Crystal, Symmetry, System, Functional, Volume [Å³ per atom]
RbRu2Ge2, Fddd, -1% biaxial strain in the (100) plane, PET-MAD-S 1.6 (machine-learned potential), 21.6